First-principles data

| compound | space group | system | theory | remark | result |
|---|---|---|---|---|---|
| Zr2Pt6B (zirconium platinum boride) | Fm-3m | - | DFT-r2SCAN | - | mean atomic volume 15.7 Å³/atom |
| Ti3Mo5 | P4/mmm | -1.2% biaxial strain in the (110) plane | DFT-r2SCAN | - | cell length a 3.147 Å; length of lattice vector c 12.55 Å; D_calc 8.331 g/cc; average nearest-neighbor distance 2.664 Å; d_min(Ti–first shell) 2.682 Å; first-shell Ti bond distance (max.) 3.147 Å |
| HfWO5 | Pm | - | PET-OMat-S (machine-learned potential) | - | Voigt–Reuss–Hill shear modulus 81.59 GPa; E_VRH 207.3 GPa; Hill-averaged Poisson ratio 0.270; longitudinal wave velocity of the polycrystalline aggregate 5.724 km/s; S-wave velocity of the polycrystalline material 3.212 km/s; Debye temperature (elastic) 449.5 K |
| chalcopyrite zinc tin arsenide | - | +0.75% biaxial strain in the (001) plane | PET-OMat-S (machine-learned potential) | - | energy relative to the unstrained structure 0.664 meV per atom; ⟨σ∥⟩ (tension positive) 0.529 GPa |
| Sn2SeS3 | Pmc21 | - | DFT-r2SCAN | - | mean atomic volume 23.5 Å³/atom |
| BaPb2Te3 (barium lead telluride) | P-3m1 | - | DFT-r2SCAN | - | optical absorption threshold at 10 per micron 2.156 eV; power reflection coefficient at 589 nm 43.86 %; n at 589 nm 4.899; 589 nm extinction coefficient 0.324; n at 193 nm 1.106; 193 nm extinction coefficient 1.133 |
| ordered Hf0.25Zr0.75Sb0.5P0.5 | P3m1 | -0.5% biaxial strain in the (10-10) plane | DFT-PBEsol | - | calculated E_gap 0.00 eV |
| Fe12Ga2SiGe | I4/mmm | spins ferromagnetic | DFT-PBEsol | - | average DOS within approximately ±0.4 eV of the Fermi level 0.940 states/eV per atom; spin polarization near the Fermi level -10.22 %; maximum spin magnetic moment on a single atom 2.494 Bohr magnetons |
| UNiC2 (uranium nickel carbide) | P4/nmm | - | DFT-r2SCAN | - | total magnetic moment per atom 0.45 μB per atom |
| potassium tetratitanate | C2/m | at 12 GPa | DFT-HSE06 | doubtful | hole eff. mass (directional harmonic avg.) 5.408 m_0 |
| RuB | P-6m2 | - | DFT-r2SCAN | - | average DOS within approximately ±0.2 eV of the Fermi level 0.261 states/eV per atom; average band velocity magnitude at EF 6.999 10⁵ m/s |
| HfTi2Si3 (hafnium titanium silicide) | P-1 | - | PET-OMat-S (machine-learned potential) | - | ΔEf -0.77 eV/atom |
| C4H5NO4Se | P-1 | - | r²SCAN+D3(BJ) | doubtful | CBM effective mass 2.01 m_0 |
| GePt3W2 | Cm | - | PET-OMAD-S (machine-learned potential) | - | mean atomic volume 15.0 Å³/atom |
| Ni3Ir2Co5 intermetallic | P3m1 | on the lattice of Ru3Ir2Co5 | vdW-DF-cx | - | total magnetic moment per atom 1.11 μB per atom |
| Cl2FPb | I4/mmm | - | AM05 | - | mean atomic volume 33.2 Å³/atom |